Crystal  Theory  Remark  Areal density of electrons transferred to the electrode (Bader) [per nm²]
MIM capacitor stack with an amorphous ZrO2 dielectric and TiN(001) electrodes  GGA-PBEsol  one small model of the interface  -1.17